DFT results

With PBEsol, we obtain for a neutral hafnium antisite on the iridium site (Hf_{Ir}) (site 2 of 2) in HfMnIr2 in Pmmm (32-atom cell, chemical potentials of the pure elements) a formation energy of 1.6 eV.
Calculations on a neutral nitrogen interstitial defect (N_{i}) in Ca2Au3InAl4 in P-4m2 (30-atom cell, chemical potentials of the pure elements) with rev-vdW-DF2 (remark: doubtful: it includes the strain energy of another functional's geometry) yield a formation energy of -0.5 eV.
Calculations on a neutral O interstitial in Ta2NbSbO10 in Cm (28-atom cell, from the pure elements) with MACE-MPA-0+D3(BJ) (machine-learned potential) yield a formation energy of 0.6 eV.
With PBEsol, we obtain for a neutral Pd vacancy in PdAu5In2 in Pbam (32-atom cell, from the pure elements) a formation energy of 0.8 eV.
Calculations on a neutral missing tellurium atom (v_{Te}) (site 2 of 3) in ordered ZnS0.125Se0.5Te0.375 in Pm (32-atom cell, chemical potentials of the pure elements) with r2SCAN+SOC (remark: doubtful: it includes the strain energy of another functional's geometry) yield a formation energy of 3.1 eV.
Calculations on a neutral H interstitial in NbPdGe in P-62m (27-atom cell, from the pure elements) with optB88-vdW (remark: doubtful: it includes the strain energy of another functional's geometry) yield a formation energy of 0.5 eV.
With PBEsol, we obtain for a neutral nitrogen interstitial (N_{i}) in ordered In0.125Al0.875N in Cm (32-atom cell, chemical potentials of the pure elements) (remark: doubtful: the cell isn't fully relaxed) a formation energy of 3.9 eV.
Calculations on a neutral N vacancy in YScN2 in R-3m (28-atom cell, from the pure elements) with PBEsol yield a formation energy of 3.2 eV.
Calculations on a neutral copper interstitial defect (Cu_{i}) in La2PoH4 in R-3m (49-atom cell, chemical potentials of the pure elements) with LDA (remark: doubtful: it includes the strain energy of another functional's geometry) yield a formation energy of 1.3 eV.
Calculations on a neutral Ga-on-As antisite in In3GaP3As in Amm2 (32-atom cell, from the pure elements) with PET-OMat-S (machine-learned potential) yield a formation energy of 1.8 eV.
With r2SCAN, we obtain for a neutral missing palladium atom (v_{Pd}) (site 3 of 4) in Mg2MoPd9 in P4/mmm (48-atom cell, chemical potentials of the pure elements) a formation energy of 1.5 eV.
Calculations on a neutral Sb interstitial in Ca8Sb5P in I-4 (28-atom cell, from the pure elements) with PBEsol yield a formation energy of 0.4 eV.
Calculations on a neutral missing oxygen atom (v_{O}) (site 1 of 3) in ZnCrPO5 in P-1 (32-atom cell, chemical potentials of the pure elements) with HSE06 (remark: doubtful: it includes the strain energy of another functional's geometry) yield a formation energy of 4.5 eV.
Calculations on a neutral missing nickel atom (v_{Ni}) (11-fold site) in Ni8InSn2 in Immm (33-atom cell, chemical potentials of the pure elements) with r2SCAN+rVV10 yield a formation energy of 0.9 eV.
With PET-OMAD-S (machine-learned potential), we obtain for a neutral missing cesium atom (v_{Cs}) (next to 4 Bi and 7 Cs) in ordered Cs2.5K0.5Bi in P-6m2 (32-atom cell, chemical potentials of the pure elements) a formation energy of 0.7 eV.
With r2SCAN+D3(BJ), we obtain for a neutral missing selenium atom (v_{Se}) (site 3 of 5) in ordered Hf0.2Zr0.8Se2 in C2/m (30-atom cell, chemical potentials of the pure elements) a formation energy of 3.6 eV.
With PBEsol, we obtain for a neutral missing nitrogen atom (v_{N}) (site 1 of 4) in Zr3Nb2CN4 in Cm (30-atom cell, chemical potentials of the pure elements) a formation energy of 2.4 eV.
Calculations on a neutral missing tellurium atom (v_{Te}) (site 3 of 3) in ordered Mg0.25Cd0.75Se0.25Te0.75 in R3m (32-atom cell, chemical potentials of the pure elements) with HSE06 (remark: doubtful: it includes the strain energy of another functional's geometry) yield a formation energy of 3.0 eV.
With PET-OMat-S (machine-learned potential), we obtain for a neutral Mn-on-Ga antisite in TaMnGa2 in P4/mmm (32-atom cell, from the pure elements) a formation energy of 0.1 eV.
With r2SCAN, we obtain for a neutral Ca vacancy (18-fold site) in CaPt5Sb in P-1 (42-atom cell, from the pure elements) a formation energy of 4.3 eV.
Calculations on a neutral missing sulfur atom (v_{S}) (site 3 of 4) in Ta2NbWS8 in P-6m2 (36-atom cell, chemical potentials of the pure elements) with r2SCAN+D3(BJ) yield a formation energy of 3.0 eV.
With MACE-MPA-0 (machine-learned potential), we obtain for a neutral scandium antisite on the manganese site (Sc_{Mn}) in ScMnAl in Imma (36-atom cell, chemical potentials of the pure elements) a formation energy of 0.7 eV.
Calculations on a neutral missing vanadium atom (Va_{V}) in VRu2Zn in P4/mmm (32-atom cell, chemical potentials of the pure elements) with PBEsol yield a formation energy of 4.2 eV.
Calculations on a neutral missing sodium atom (v_{Na}) (site 2 of 2) in ordered Rb0.5K1.5NaAs in P3m1 (32-atom cell, chemical potentials of the pure elements) with HSE06 (remark: doubtful: it includes the strain energy of another functional's geometry) yield a formation energy of 1.4 eV.
Calculations on a neutral missing antimony atom (v_{Sb}) in CsRbAgSb in P2_1/m (32-atom cell, chemical potentials of the pure elements) with PBEsol yield a formation energy of 2.7 eV.
With MACE-MPA-0 (machine-learned potential), we obtain for a neutral missing nitrogen atom (v_{N}) (site 3 of 8) in ordered In0.25Ga0.25Al0.5N in Pm (32-atom cell, chemical potentials of the pure elements) a formation energy of 3.9 eV.
Calculations on a neutral gallium interstitial (Ga_{i}) in Hf2In4Ga in P4/mbm (28-atom cell, chemical potentials of the pure elements) with r2SCAN-L yield a formation energy of 0.8 eV.
Calculations on a neutral missing platinum atom (v_{Pt}) in YPt2Cu in P4/mmm (32-atom cell, chemical potentials of the pure elements) with PBEsol yield a formation energy of 2.1 eV.
Calculations on a neutral hydrogen interstitial defect (H_{i}) in RuAgBi2O6 in R3 (30-atom cell, chemical potentials of the pure elements) with PBEsol (remark: doubtful) yield a formation energy of -0.6 eV.
With PBEsol, we obtain for a neutral missing zinc atom (v_{Zn}) (8-fold site) in Hf5Zn3 in P4/mmm (Hf-rich limit, 32-atom supercell) a formation energy of 1.1 eV.
Calculations on a neutral missing selenium atom (v_{Se}) (site 3 of 4) in a sheet of Nb3WSe8 (36-atom cell, chemical potentials of the pure elements) with r2SCAN yield a formation energy of 2.0 eV.
With LDA, we obtain for a neutral missing oxygen atom (v_{O}) (site 2 of 3) in johachidolite CaAlB3O7 (48-atom cell, chemical potentials of the pure elements) (remark: doubtful: it includes the strain energy of another functional's geometry) a formation energy of 7.1 eV.